Calculated properties

compound, case, functional, remark, 0 K thermochemical threshold energy [eV]
the gas-phase ion-pair formation e⁻ + SnMe3I → SnMe2I⁺ + CH3⁻ + e⁻, -, r2SCAN-D4//ωB97X-D3(BJ), not checked against measurements, 9.59
"gas-phase electron–WO₂ collision process yielding the WO⁺ fragment ion, a neutral O atom and 2 free electrons", -, PBE0-D3(BJ)//ωB97X-D3(BJ), not checked against measurements, 14.49
reaction LaCl₃(NH₃)(g) + e⁻ → LaCl₃⁻(g) + NH₃⁺(g) + e⁻, -, CCSD(T)//ωB97X-D3(BJ), not checked against measurements, 9.87
gas-phase dissociative ionization e⁻ + CuCl(vtms) → CuCl + SiMe3(vinyl)⁺ + 2 e⁻, vtms: vinyltrimethylsilane, ωB97M-V//ωB97X-D3(BJ), not checked against measurements, 10.83